Compound; Space group; Case; Functional; Strain normal to the (001) plane [%]
Si2GeSn; P-4m2; -2% biaxial strain in the (001) plane; DFT (PBEsol); 1.634
layered perovskite SRO214; -; +1.6% biaxial strain in the (001) plane; DFT (PBE); -1.192